[r2SCAN] Ba2Nb5O9 (P4/mmm, #123): bulk modulus B = 194 GPa
[r2SCAN] CaPtCd2 (Cmcm): bulk modulus B = 69 GPa
[PBE] LuIr2 (R-3m, #166): bulk modulus B = 209 GPa
[r2SCAN] GdRh3 (R-3m): bulk modulus B = 176 GPa
[r2SCAN] Ti5Mo2C3N4 (R3m, #160): bulk modulus B = 309 GPa
[r2SCAN] MoAuAl (P4122, #91): bulk modulus B = 142 GPa
[r2SCAN] Ni7Be3Zn2 (P4/mmm, #123): bulk modulus B = 193 GPa
[r2SCAN] Rh2VGe (I4/mmm, #139): bulk modulus B = 223 GPa
[r2SCAN] Pd3AuS4 (P42/m, #84): bulk modulus B = 116 GPa
[r2SCAN+U] V2OCl2 (Fddd, #70): bulk modulus B = 67 GPa
[PBE] sodium orthothioborate (Na3BS3) (R-3c, #167): bulk modulus B = 22 GPa
[r2SCAN+rVV10] thallous sulfide (Tl2S) (P-3m1, #164): bulk modulus B = 21 GPa